Calculated properties

Task: estimate the PET-OMat-S (machine-learned potential) result for a $\mathrm{As_{Cu}}^{×}$ center in BaCuBiAs (P4/nmm) (32-atom cell, from the pure elements).
Answer: E$_{form}$ 0.75 eV

Task: estimate the MS0 result for YIr$_4$Ga$_6$ (I$\bar{4}$2m).
Answer: near-Fermi-level density of states (DOS, window half-width ≈ 0.4 eV) 0.529 states/eV per atom